TiCoGe (space group P-62m), +3.6% equibiaxial strain in (0001)
functional: r2SCAN
remark: doubtful; without LO-TO splitting
highest optical phonon frequency at Γ: 308 cm⁻¹

Au<sub>2</sub>AgCu (space group Immm)
functional: HSE06
near-Fermi-level density of states (DOS, window half-width ≈ 0.2 eV): 0.198 states/eV per atom
mean magnitude of the group velocity on the Fermi surface: 14.05 10⁵ m/s

Rb2ZnCl4 (space group I4/mmm)
functional: AM05
lowest ω<sub>opt</sub>(Γ) (< 0 if imaginary): 52.06 cm⁻¹

Cd<sub>2</sub>B (space group P-3m1), lattice parameters set to Mg<sub>2</sub>B values
functional: r2SCAN
near-Fermi-level density of states (DOS, window half-width ≈ 0.2 eV): 0.291 states/eV per atom

Zr<sub>4</sub>CN<sub>2</sub> (space group I4/mmm)
functional: rev-vdW-DF2
volume per atom: 14 Å3/atom

CdZn<sub>4</sub>S<sub>4</sub>Te (space group R3m)
functional: HSE06
remark: doubtful: it includes the strain energy of another functional's geometry
ΔH<sub>f</sub>: -0.8 eV per atom

CdHg5S4Te2 (space group P3m1)
functional: WC
ΔH<sub>f</sub>: -0.3 eV per atom

MgHgS2 (space group I-42d)
functional: PBEsol
C13: 52.74 GPa
C33: 73.75 GPa
C44: 24.92 GPa
Hill-averaged Poisson ratio: 0.369
aggregate compressional wave velocity V<sub>P</sub>: 4.008 km s⁻¹
polycrystalline transverse sound velocity: 1.823 km s⁻¹

aluminium arsenide, -0.75% equibiaxial strain in (001)
functional: GLLB-SC
calculated smallest direct gap: 3.318 eV
expt.: unstrained AlAs (F-43m): smallest direct gap = 3.1 eV

ScRhCu<sub>2</sub> (space group P4/mmm)
functional: PBEsol+SOC
near-Fermi-level density of states (DOS, window half-width ≈ 0.2 eV): 0.186 states/eV per atom

BeAu<sub>2</sub>SiSe<sub>4</sub> (space group I-42m)
functional: optPBE-vdW
volume per atom: 23 Å3/atom

Na<sub>2</sub>Ga<sub>2</sub>OSe<sub>3</sub> (space group C2), uniaxially strained by -1% along [010]
functional: PBEsol+D3
calculated bandgap energy: 1.7 eV

NaAgYInI6 (space group R3), +2% biaxial strain in the (0001) plane, other dimensions held
functional: HSE06
lowest ω<sub>opt</sub>(Γ) (< 0 if imaginary): 16.45 cm⁻¹

TiSTe (space group P63mc)
functional: r2SCAN+rVV10
C33: 39.07 GPa
C44: 9.98 GPa
Hill-averaged Poisson ratio: 0.242

InAuNiSn (space group P3m1), +0.75% equibiaxial strain in (11-20)
functional: r2SCAN+rVV10
near-Fermi-level density of states (DOS, window half-width ≈ 0.2 eV): 0.489 states/eV per atom
mean magnitude of the group velocity on the Fermi surface: 7.815 10⁵ m/s
average in-plane stress (σ<sub>xx</sub> + σ<sub>yy</sub>)/2 (tensile > 0): 0.954 GPa

Sr2ThLi2S5 (space group C2/m)
functional: r2SCAN
remark: doubtful
directionally averaged hole effective mass (harmonic mean): 0.742 m0

Mg<sub>2</sub>In (space group P-62m)
functional: r2SCAN
ΔH<sub>f</sub>: -0.1 eV per atom

MAX-phase V<sub>2</sub>CGe
functional: PBEsol+DMFT
largest paramagnetic-state d-shell local moment at long times: 0.144 Bohr magnetons
highest instantaneous on-site magnetic moment of the d electrons: 1.789 Bohr magnetons
ratio of the quasiparticle effective mass to the band mass: 1.192

GaAl<sub>3</sub>P<sub>3</sub>As (space group Pm)
functional: PET-OMAD-S (machine-learned potential)
remark: without LO-TO splitting
highest optical phonon frequency at Γ: 424 cm⁻¹

LiTi2C (space group Cm)
functional: r2SCAN
volume per atom: 15 Å3/atom

Ti<sub>6</sub>Al<sub>2</sub>N (space group P-3m1)
functional: vdW-DF2
volume per atom: 16 Å3/atom

Mo<sub>3</sub>S<sub>3</sub>Se<sub>2</sub>Te (space group Cm), +1.5% (001) biaxial strain, out-of-plane dimension fixed
functional: HSE06+D3(BJ)
calculated smallest direct gap: 1.688 eV
E(ε) − E(0): 7.146 meV atom⁻¹
average in-plane stress (σ<sub>xx</sub> + σ<sub>yy</sub>)/2 (tensile > 0): 3.966 GPa

MgTiO3 (space group C2/m)
functional: r2SCAN+rVV10
calculated bandgap energy: 4.0 eV
expt.: MgTiO3 (geikielite, R-3): band gap = 3.7 eV

MgCdZnTeSe<sub>2</sub> (space group C2)
functional: RS-DDH
calculated bandgap energy: 2.3 eV